First-principles data

Compound & Space group & Case & Functional & Remark & Result \\
\hline
adsorbate-free Cu(111) surface & - & ordered monolayer of the phosphonic acid C11H23O3P (R-PO(OH)2 → RPO3H* + ½ H2, R = undec-10-enyl), 3.64 molecules per nm², 1 per cell & r²SCAN+rVV10 on rev-vdW-DF2 geometries & this kind of calculation missed its lab check; such changes were mostly too negative & change in work function on coating -0.77 eV \\
ZrHfO$_{4}$ & Pc & pair made of carbon on the oxygen site and hydrogen at an interstitial site, polar orthorhombic phase, Hf and Zr in alternate (001) planes, charge +3, at a 3-fold site of O, C1 symmetry, local vibrational mode: the 5th highest of 5, an asymmetric O-C-O stretch & r²SCAN & its lab check passed, but had no case like this; the structure may be metastable in r2SCAN & isotope shift of the harmonic wavenumber (D in place of the defect's H) -18.0 cm-1; harmonic H/D wavenumber ratio (D in place of the defect's H) 1.021; isotope shift of the harmonic wavenumber (¹³C in place of ¹²C at the defect's C) -21.1 cm-1; isotope shift of the harmonic wavenumber (¹⁸O in place of ¹⁶O at an O 1.46 Å from the defect's C) -12.0 cm-1 \\
the reaction Ru(cod)(CO)3(g) + 19 H2O(g) → Ru(s) + 11 CO2(g) + 25 H2(g) & - & cod: 1,5-cyclooctadiene & RPBE//rev-vdW-DF2 & this method missed its lab check, putting depositions too far uphill & electronic reaction energy 6.76 eV; reaction free energy with each gas at 1 bar (200 °C) -5.96 eV; reaction free energy with each gas at 1 bar (300 °C) -7.68 eV; reaction free energy with each gas at 1 bar (400 °C) -9.47 eV \\
TiAl$_{3}$ & I4/mmm & freestanding [100]-oriented nanowire, 0.46 nm in diameter,, D022 structure, 4 atoms per repeat, as Al3Ti & r²SCAN & magnetic here, unlike the bulk, perhaps spuriously & mean change in bond length on relaxing from the ideal cut -4.7 %; largest distance between nuclei across the wire 2.7 Å \\
shorted metal-insulator-metal capacitor with RuAl(110) electrodes and a wurtzite AlN(0001) dielectric & - & 8 cation planes thick, CsCl-type RuAl strained to fit the film, abrupt single-domain model, planes counted from the interface that the polarization points away from & r²SCAN+rVV10 & not checked against measurements; the electrode is strained by up to 6.2%; an electrode reconstructed & density of states at the Fermi level in cation plane 1 0.010 per eV per cation; density of states at the Fermi level in cation plane 2 0.00079 per eV per cation; density of states at the Fermi level in cation plane 3 8.6e-05 per eV per cation; density of states at the Fermi level in cation plane 4 1.5e-05 per eV per cation; density of states at the Fermi level in cation plane 5 5.9e-05 per eV per cation; density of states at the Fermi level in cation plane 6 0.00045 per eV per cation \\
gaseous Ir(C5Me5)(CO)2⁻ & - & doublet, anion of: dicarbonyl(pentamethylcyclopentadienyl)iridium & ωB97X-D3(BJ) & the ion is at best metastable & lowest Hirshfeld spin population on one carbonyl ligand 0.14; highest Hirshfeld spin population on one carbonyl ligand 0.31 \\
hydrogen-terminated silicon (100)-(2×1) with singly capped dimer atoms, modified by adding 3.4 × 10¹⁴ cm⁻² of HCl & - & recoil ejection of SiCl3 from the surface, kick along the outward normal to the group SiCl3 as a whole, which has 1 Si-Si bond to the surface and whose Si lies 1.19 Å below the highest atom, 1.18 nm² cell at 0 K & PBEsol on r²SCAN geometries & the same calculation in r2SCAN missed its lab check on differences between elements' cohesive energies & frozen-atom removal energy (to take neutral SiCl3 far away with every atom frozen) 3.01 eV \\
reaction of ZrCl$_{4}$ with H$_{2}$O$_{2}$ to form Zr(OOH)Cl$_{3}$ and HCl in the gas phase & - & - & transition-state theory with Eckart tunneling on ωB97M-V//ωB97X-D3(BJ) & this method missed its lab check on rates & log10 of the reaction probability per collision (100 °C, high-pressure limit) -4.7; log10 of the reaction probability per collision (200 °C, high-pressure limit) -4.7; log10 of the reaction probability per collision (300 °C, high-pressure limit) -4.7; log10 of the reaction probability per collision (400 °C, high-pressure limit) -4.6 \\
borosilicate glass with four B to 15 Si (modelled as Si30B8O72) & - & reaction B-O + NH3 → B-NH2 + H-O of one molecule with one B-O bond, at one 1.37 Å bond picked for a low product, with the attacked B bonded to 3 O, and the leaving O to 2 B at an angle of 130° to the bond & r²SCAN+rVV10 & this method missed its lab check on reaction energies; the glass is a bond-switching model & free energy of reaction (each gas at 1 bar, 25 °C) -0.12 eV; free energy of reaction (each gas at 1 bar, 400 °C) 0.45 eV; free energy of reaction (each gas at 1 bar, 900 °C) 1.15 eV \\
the reaction CCCC* → 2 C2* on Co/Si-terminated CoSi(100) & - & - & harmonic transition-state theory on rev-vdW-DF2 & this method missed its lab check on barriers & log10 of the forward rate constant in s⁻¹ (200 °C) 2.3; log10 of the forward rate constant in s⁻¹ (300 °C) 4.0; log10 of the forward rate constant in s⁻¹ (400 °C) 5.2; log10 of the backward rate constant in s⁻¹ (300 °C, per site at unit coverages) 2.8 \\
F on O's site in amorphous In-Ga-Zn oxide (In:Ga:Zn = 5:1:6) & - & at an O site originally bonded to Zn at 1.90 Å, Zn at 1.93 Å, In at 2.09 Å & r²SCAN & a learned potential made the glass; not checked against measurements; one site in one model; includes a lasting rearrangement of the glass & reaction energy of filling the O vacancy (negative if favourable) (from ½F2, charge 0 when empty and +1 when filled, Fermi level at the conduction band minimum) -4.97 eV; reaction energy of filling the O vacancy (negative if favourable) (from ½F2, charge +2 when empty and +1 when filled, Fermi level at the conduction band minimum) -4.29 eV \\
(0001)-oriented hexagonal La$_{2}$O$_{3}$ with a hydroxylated surface carrying 10.0 OH sites per nm² & - & O atom (in CH3O3S; bonded to S, and to La of the surface; accepting an H bond from O) of the adsorbed product of the step OH* + MeSO3H → O3SMe* + H2O, coverage 0.83 per nm² & r²SCAN ΔSCF on r²SCAN+rVV10 geometries & its lab check passed, but had no case like this; one of several forms of this termination; the surface is metastable, as it has a lower form; the substrate's O line converged slowly; the product may have lower forms; a little less sure, as it converged slowly & core-level O 1s binding-energy shift (relative to the substrate's own line) 4.05 eV; final-state (screening) part of the O 1s shift (relative to the substrate's own line) 1.62 eV \\
amorphous InGaZnO$_{4}$ cooled from the melt at 3 K/ps & - & O atom (of a hydroxyl; neighbours In at 2.18 Å (which has 5 O), In at 2.26 Å (4 O); H at 0.975 Å; 0.98 Å from the defect) at interstitial H (charge -1; as a hydroxyl; nearest metals Ga at 2.4 Å, In at 2.5 Å, Zn at 2.6 Å, In at 2.6 Å and Ga at 3.5 Å) & r²SCAN & such values missed their lab check; a learned potential made the glass; metals trap two of the electrons, and in HSE06 such forms are almost never as stable as charge +1; includes a lasting rearrangement of the glass & quadrupole coupling C_Q of ¹⁷O -5.68 MHz; field-gradient asymmetry η 0.78 \\
two-atom system of uncharged Br and Y in free space & - & lowest electronic state found, head-on collision, by centre-of-mass energy & scalar-relativistic r²SCAN & not checked against measurements & distance of closest approach (at 1000 eV) 0.626 Å; distance of closest approach (at 3000 eV) 0.4456 Å \\
TiZrPb$_{2}$O$_{6}$ & R3m & tungsten at an interstitial site & r²SCAN with HSE06 band edges & a lower state may be missing & zero phonon line (hole capture at charge +4) 1.99 eV; relaxation energy (hole capture at charge +4) 1.09 eV; mean phonon energy (hole capture at charge +4) 38 meV; classical barrier to nonradiative capture (hole capture at charge +4) 0.18 eV; emission width at 300 K (hole capture at charge +4) 0.61 eV \\
wurtzite GaN co-doped with Be (16.7% of cation sites) and Sn (16.7% of cation sites) & - & stress-free, one quasi-random Ga32Be8Sn8N48 cell, uniform polarization reversal through the layered hexagonal structure & PBEsol & not checked against measurements & switching barrier 381.7 meV per formula unit; energy of the reversed state relative to the start, with the dopants left in place 0.7 meV per formula unit; spontaneous polarization (half the charge switched along c) 133.5 μC/cm² \\